{"compound": "structure with 7 atomic layers of bcc molybdenum (110) sandwiched between fcc iridium (111) leads", "system": "bottom/middle/top, surface cell ratio 15:14:15, ε_max = 1.4%, in-plane rotation of close-packed rows between adjacent crystals 11° (lower interface), 11° (upper interface), leads co-oriented", "method": "r2SCAN + Landauer transport", "remark": "this method missed its lab check on sharp joins of pure metals; an idealized interface", "ASR (area-specific resistance) [fΩ m²]": 1.77, "⟨R⟩, average electron reflection probability [%]": 76.9, "Landauer conductance divided by cross-sectional area [×10¹⁵ S/m²]": 0.4353}
{"compound": "the fcc Cu(111) / 2 atomic planes of bcc Ta(110) / fcc Cu(111) junction", "system": "listed from the bottom up, matched at 14:10:14 surface cells, strained by up to 2.1%, each crystal's close-packed rows turned from the last one's by 9° then 9°, the two leads twinned", "method": "r2SCAN + Landauer transport", "remark": "this method missed its lab check on sharp joins of pure metals; an idealized interface", "ASR (area-specific resistance) [fΩ m²]": 1.63, "⟨R⟩, average electron reflection probability [%]": 64.6, "Landauer conductance divided by cross-sectional area [×10¹⁵ S/m²]": 0.3960}
{"compound": "asymmetric 44.4° grain boundary (1 -11 5)/(-1 -1 1) (Σ21) in fluorite NiSi2", "method": "LAK + Landauer transport", "remark": "the same calculation in r2SCAN missed its lab check on pure metals' clean boundaries", "ASR (area-specific resistance) [fΩ m²]": 4.74, "mean reflection coefficient for electrons arriving from the (1 -11 5) grain [%]": 70.7, "mean reflection coefficient for electrons arriving from the (-1 -1 1) grain [%]": 72.5, "Landauer conductance divided by cross-sectional area [×10¹⁵ S/m²]": 0.1511}
{"compound": "junction of two bcc W(110) electrodes separated by C at 7 atoms per nm²", "system": "stack order bottom → top, close-packed rows ∥", "method": "PBEsol + Landauer transport", "remark": "the same calculation in r2SCAN missed its lab check on sharp joins of pure metals; an idealized interface", "ASR (area-specific resistance) [fΩ m²]": 1.05, "⟨R⟩, average electron reflection probability [%]": 48.3, "Landauer conductance divided by cross-sectional area [×10¹⁵ S/m²]": 0.4598}